compound; space group; case; method; lowest optical phonon at the zone centre (negative if imaginary) [cm⁻¹]
Na3Li2Cl5; C2/m; -; AM05; 53.04
TiSe2; -; sheet, on the lattice of TiS2; SevenNet-0 (machine-learned potential); 104.1
HgZnS2; P3m1; -; MACE-MPA-0+D3(BJ) (machine-learned potential); 44.90
cubic cesium lead tribromide; Pm-3m, no. 221; -2.4% uniaxial strain along [111], other dimensions held; SevenNet-l3i5 (machine-learned potential); 10.75
KMgScH6; P-6m2; -; MACE-MPA-0 (machine-learned potential); -699.2
ordered Sr0.5Ca0.5TaO3; Amm2, no. 38; -; SevenNet-0 (machine-learned potential); 66.12
W2C; Pbcn; -0.8% uniaxial strain along [001]; PET-OMat-S (machine-learned potential); 102.9
ordered IrGe0.125Si0.875; R3, no. 146; -; SevenNet-l3i5 (machine-learned potential); 22.02
Ti2IrCu; P4/mmm, no. 123; -; PET-OMat-S (machine-learned potential); 98.94
barium diselenide; I4/mmm, no. 139; -; MACE-MPA-0+D3(BJ) (machine-learned potential); 38.59
rock salt zirconium mononitride; Fm-3m, no. 225; +1.5% uniaxial strain along [001], other dimensions held; MACE-MPA-0 (machine-learned potential); 385.4
Na2Mg3Te4; P-43m, no. 215; -; PET-OMAD-S (machine-learned potential); 51.02
antimony arsenide; R3m, no. 160; +1.5% shear strain between [11-20] and [0001]; r²SCAN; 139.6
ordered Ge0.125Si0.875; Amm2, no. 38; -; GFN1-xTB (tight binding); 77.18
BeCd2ZnSe4; Pm, no. 6; -; MACE-MPA-0 (machine-learned potential); 26.30
RuPt; P4/mmm, no. 123; -; PBE; 153.7